Computed values

Pb3Ge5 in R3m | mBEEF (remark: doubtful: it includes the strain energy of another functional's geometry) | formation energy: 0.2 eV/atom